Crystal & Space group & Case & Method & Remark & Result \\
\hline
PaY$_2$Cs$_2$Se$_6$ & C2/m & - & r2SCAN+rVV10 & - & rms displacement of Cs along the a axis at 298 K 0.165 Å; rms vibrational amplitude of Cs in the b direction at 298 K 0.163 Å; rms thermal displacement of Cs atoms parallel to c at 298 K 0.126 Å; rms displacement of Y along the a axis at 298 K 0.092 Å; rms vibrational amplitude of Y in the b direction at 298 K 0.094 Å; rms thermal displacement of Y atoms parallel to c at 298 K 0.118 Å \\
Ag$_3$InAs$_2$O$_8$ & C2/m & conduction-band electrons & HSE06 + SOC & - & Seebeck coefficient at 600 K and a carrier concentration of 1e+18 cm⁻³ -435 μV K⁻¹; Seebeck coefficient at 600 K and a carrier concentration of 1e+19 cm⁻³ -242 μV K⁻¹; Seebeck coefficient at 600 K and a carrier concentration of 1e+20 cm⁻³ -86 μV K⁻¹ \\
Eu2HoTaO6 & P21/c & - & r2SCAN and HSE06 & - & ω$_{LO}$,max 676 cm⁻¹ \\
Ba$_3$Si$_2$P$_4$ & C2/c & - & r2SCAN and r2SCAN+rVV10 & - & ε$_s$ 19.1 \\
NaKGeO$_3$ & Pna2$_1$ & - & r2SCAN & - & maximum phonon frequency 868 cm⁻¹; highest Γ-point LO phonon wavenumber 868 cm⁻¹; mean phonon frequency 315 cm⁻¹; Debye temperature from the mean lattice vibrational frequency 604 K; largest gap in the phonon spectrum 117 cm⁻¹; phonon zero-point energy E$_{ZP}$ 58.6 meV per atom \\
ordered InAs$_{0.5}$P$_{0.5}$ & I$\bar{4}$2d & conduction-band electrons & r2SCAN + SOC & The undoped crystal's own electrons and holes change the coefficient by 10 μV/K or more up to 10¹⁸ per cm³ at 900 K, and the second set's often at heavier doping and lower temperature too. Those values hang on the gap, and on giving electrons and holes the same relaxation time. r2SCAN usually makes a gap too narrow. HSE06 gives these bands a gap of 0.88 eV & max. power factor/τ (Seebeck magnitude ≥ 100 μV/K, T = 900 K) 4.2 ×10¹⁰ W/(m K² s) \\
GdZnAsO & P4/nmm & - & r2SCAN and HSE06 & - & frequency of the most intense IR-active phonon 335 cm⁻¹; integrated molar absorption coefficient of the strongest IR band 1417 km/mol; total IR intensity 3077 km/mol; ω$_{LO}$,max 547 cm⁻¹ \\
Al3O3N & Pnma & at 300 K & r2SCAN & - & cubic anharmonic force as a percentage of the harmonic force at classical thermal displacements 11; percentage of the inverse lifetime of heat-carrying phonons due to four-phonon collisions 2; percentage contribution of tunneling to thermal conductivity 2 \\
La3Au3Sb4 & I-43d & - & r2SCAN and r2SCAN+rVV10 & - & ω$_{LO}$,max 153 cm⁻¹ \\
InBiSe$_3$ & R3m & - & r2SCAN+rVV10 & - & per cent change in a-axis length for a unit-cell volume change of 1 per cent 0.15; % change in c per 1% change in cell volume 0.70 \\
half-Heusler CoTiSb & - & - & r2SCAN & - & conduction-band Fröhlich electron–phonon coupling constant 0.529; stabilisation energy of the electron polaron 22 meV; effective mass of the electron polaron 2.2 m_0; Fröhlich coupling constant α for holes 0.417; binding energy E$_{pol}$ of a hole polaron 17 meV; polaron effective mass m$_p$* (holes) 1.2 m_0 \\
Mo$_2$MgO$_7$ & P2$_1$/c & conduction-band electrons & r2SCAN + SOC & - & Seebeck coefficient at 300 K and a carrier concentration of 1e+18 cm⁻³ -704 μV K⁻¹; Seebeck coefficient at 300 K and a carrier concentration of 1e+19 cm⁻³ -506 μV K⁻¹; Seebeck coefficient at 300 K and a carrier concentration of 1e+20 cm⁻³ -310 μV K⁻¹; Seebeck coefficient at 300 K and a carrier concentration of 1e+21 cm⁻³ -124 μV K⁻¹ \\
ordered Sr$_{0.75}$Ca$_{0.25}$Se & Cmmm & conduction-band electrons & HSE06 + SOC & - & Seebeck coefficient at 600 K and a carrier concentration of 1e+18 cm⁻³ -578 μV K⁻¹; Seebeck coefficient at 600 K and a carrier concentration of 1e+19 cm⁻³ -381 μV K⁻¹; Seebeck coefficient at 600 K and a carrier concentration of 1e+20 cm⁻³ -192 μV K⁻¹; Seebeck coefficient at 600 K and a carrier concentration of 1e+21 cm⁻³ -59 μV K⁻¹ \\
DyAl2 & Fd-3m & - & r2SCAN & - & intraband plasma frequency Ω$_p$ 3.7 eV; root mean square electron velocity on the Fermi surface 0.38 ×10⁶ m/s; Allen–Dynes logarithmically averaged phonon energy 19 meV; Allen–Dynes root-mean-square phonon frequency ω$_2$ 24 meV; EPC constant λ × second moment of the phonon energy ⟨ω²⟩ 280 meV²; energy below which phonons contribute 50% of the EPC constant λ 22 meV \\
GaPdSc & Pnma & - & r2SCAN & - & intraband plasma frequency Ω$_p$ 4.7 eV; root mean square electron velocity on the Fermi surface 0.56 ×10⁶ m/s; spin-summed Fermi-level DOS 0.45 per eV per atom; electron-phonon coupling parameter λ$_{ep}$ 0.63; transport EPC parameter 0.75; phonon energy at which the cumulative transport electron-phonon coupling reaches half its total 6.6 meV \\
Tl2O & R-3m & electrons & r2SCAN + SOC & The undoped crystal's own electrons and holes change the coefficient by 10 μV/K or more up to 10¹⁸ per cm³ at 600 K and up to 10¹⁹ at 900 K, and the second set's often at heavier doping and lower temperature too. Those values hang on the gap, and on giving electrons and holes the same relaxation time. r2SCAN usually makes a gap too narrow. HSE06 gives these bands a gap of 0.89 eV & Seebeck coefficient at 900 K and a carrier concentration of 1e+18 cm⁻³ -226 μV K⁻¹; Seebeck coefficient at 900 K and a carrier concentration of 1e+19 cm⁻³ -366 μV K⁻¹; Seebeck coefficient at 900 K and a carrier concentration of 1e+20 cm⁻³ -223 μV K⁻¹; Seebeck coefficient at 900 K and a carrier concentration of 1e+21 cm⁻³ -84 μV K⁻¹ \\
La2MoO6 & I41/acd & holes & HSE06 + SOC & - & Seebeck coefficient at 900 K and a carrier concentration of 1e+18 cm⁻³ 830 μV K⁻¹; Seebeck coefficient at 900 K and a carrier concentration of 1e+19 cm⁻³ 632 μV K⁻¹; Seebeck coefficient at 900 K and a carrier concentration of 1e+20 cm⁻³ 433 μV K⁻¹; Seebeck coefficient at 900 K and a carrier concentration of 1e+21 cm⁻³ 233 μV K⁻¹ \\
Ca2Bi2O2S3 & C2/m & - & r2SCAN & - & maximum phonon frequency 573 cm⁻¹; highest Γ-point LO phonon wavenumber 573 cm⁻¹; mean phonon frequency 206 cm⁻¹; Debye temperature from the mean lattice vibrational frequency 396 K; largest gap in the phonon spectrum 56 cm⁻¹; phonon zero-point energy E$_{ZP}$ 38.4 meV per atom \\
VAlAsO$_6$ & P4$_2$nm & - & r2SCAN+U & - & vib. free energy (50 K) 86 meV per atom; vib. free energy (100 K) 86 meV per atom; vib. free energy (200 K) 82 meV per atom; vib. free energy (298 K) 72 meV per atom; vib. free energy (600 K) 10 meV per atom; vib. free energy (1000 K) -125 meV per atom \\
Mo$_3$InSe$_3$ & P6$_3$/m & - & r2SCAN & - & average phonon frequency of the In atoms 35 cm⁻¹; average phonon frequency of the Mo atoms 221 cm⁻¹; average phonon frequency of the Se atoms 141 cm⁻¹ \\
D024 ZrPt3 & P63/mmc & electrons & HSE06 + SOC & - & Seebeck coefficient at 900 K and a carrier concentration of 1e+18 cm⁻³ 2 μV K⁻¹; Seebeck coefficient at 900 K and a carrier concentration of 1e+19 cm⁻³ 2 μV K⁻¹; Seebeck coefficient at 900 K and a carrier concentration of 1e+20 cm⁻³ 1 μV K⁻¹; Seebeck coefficient at 900 K and a carrier concentration of 1e+21 cm⁻³ -3 μV K⁻¹ \\
Bi$_2$Sb$_2$S$_3$ & R$\bar{3}$m & - & r2SCAN+rVV10 & - & root-mean-square displacement of Bi along one axis at 0 K 0.037 Å; root-mean-square displacement of Sb along one axis at 0 K 0.043 Å; root-mean-square displacement of S along one axis at 0 K 0.058 Å \\
FeCaO$_3$ & Pnma & - & PBEsol & - & majority-spin plasma energy 3.1 eV; density of states at the Fermi energy in the majority spin channel 0.12 per eV per atom; EPC constant λ (majority spin) 0.70; transport EPC parameter in the majority spin channel 1.01; Drude plasma energy ħω_p in the minority-spin channel 2.6 eV; minority-spin density of states at the Fermi level 0.18 per eV per atom \\
Cu$_2$CaO$_4$ & I4$_1$/a & at 300 K & r2SCAN & - & a-axis lattice thermal conductivity of a single 100 nm grain 8.7 W/(m K); phonon thermal conductivity in the b direction inside one 100 nm grain 8.7 W/(m K); grain-interior phonon thermal conductivity parallel to c at 100 nm grain size 12 W/(m K) \\